First-principles data

| crystal | symmetry | functional | result |
|---|---|---|---|
| GeLa₂Ru | P2₁/m | r²SCAN | EFG V_zz (Ru) -10.3 ×10²¹ V/m²; quadrupole asymmetry parameter for ruthenium 0.68; magnitude of the Ru quadrupole coupling constant 114 MHz; highest Ru NQR frequency 31.9 MHz; EFG V_zz (Ge) 4.06 ×10²¹ V/m²; quadrupole asymmetry parameter for germanium 0.49 |
| AgAu₅Zn₂ | Immm | r²SCAN | EFG V_zz (Ag) 4.26 ×10²¹ V/m²; quadrupole asymmetry parameter for silver 0.29; EFG V_zz (Zn) 6.25 ×10²¹ V/m²; quadrupole asymmetry parameter for zinc 0.48; magnitude of the Zn quadrupole coupling constant 18.4 MHz; highest Zn NQR frequency 5.31 MHz |
| GeMgPt₂ | Cmcm | r²SCAN | imaginary dielectric function ε_2 (interband only) at 0.5 eV 35; imaginary dielectric function ε_2 (interband only) at 0.75 eV 40; imaginary dielectric function ε_2 (interband only) at 1 eV 24; imaginary dielectric function ε_2 (interband only) at 1.25 eV 24; imaginary dielectric function ε_2 (interband only) at 1.5 eV 23; imaginary dielectric function ε_2 (interband only) at 2 eV 17 |
| TlEuCl3 | Cmcm | r2SCAN+rVV10 | spontaneous magnetization 0.55 T |
| C₂₄H₂₂O₄ | P1̄ | r2SCAN+rVV10 shifted to the HSE06 gap | long-wavelength index of refraction 1.81; ε_∞ 3.29; real part of the complex refractive index at 589 nm 1.87; long-wavelength Δn 0.409; birefringence value (Δn) at λ = 589 nm 0.487; constringence 18 |
| C₂CaO₆Pd | R3̄ | r²SCAN | G 36.9 GPa; modulus of elasticity in tension 98.3 GPa; Poisson's ratio 0.33; density 3.87 g/cm^3; incompressibility K 92.9 GPa; universal elastic anisotropy index 2.1 |
| C15 Ir₂Lu | - | r²SCAN | imaginary dielectric function ε_2 (interband only) at 0.5 eV 74; imaginary dielectric function ε_2 (interband only) at 0.75 eV 76; imaginary dielectric function ε_2 (interband only) at 1 eV 70; imaginary dielectric function ε_2 (interband only) at 1.25 eV 49; imaginary dielectric function ε_2 (interband only) at 1.5 eV 38; imaginary dielectric function ε_2 (interband only) at 2 eV 39 |
| HfZrCoCu | F-43m | r²SCAN | size of the spin moment per hafnium atom with spin-orbit interaction included 0.24 μB; size of the spin moment per zirconium atom with spin-orbit interaction included 0.27 μB; size of the spin moment per cobalt atom with spin-orbit interaction included 1.52 μB; net μ_spin (SOC) 0.41 μB per formula unit |
| Cs4AuHCl2 | P2/m | r2SCAN+rVV10 shifted to the HSE06 gap | long-wavelength index of refraction 1.73; ε_∞ 3.00; real part of the complex refractive index at 589 nm 1.79; long-wavelength Δn 0.006; birefringence value (Δn) at λ = 589 nm 0.010; constringence 18 |
| TaW2Mo | F-43m | r²SCAN | V/N 16.2 Å3/atom |
| MgRh₃Sc₂ | P4/mmm | r²SCAN | EFG V_zz (Sc) 0.04 ×10²¹ V/m²; EFG V_zz (Mg) -0.10 ×10²¹ V/m²; quadrupole asymmetry parameter for magnesium 0.00; magnitude of the Mg quadrupole coupling constant 0.460 MHz; highest Mg NQR frequency 0.138 MHz |
| Ta3IrAl2C | Fd-3m | r²SCAN | tantalum 5d occupation number per atom 3.9; mean energy of the filled tantalum 5d states measured from the Fermi level -3.21 eV; iridium 5d occupation number per atom 8.1; mean energy of the filled iridium 5d states measured from the Fermi level -3.68 eV; aluminum 3p occupation number per atom 2.4; mean energy of the filled aluminum 3p states measured from the Fermi level -3.95 eV |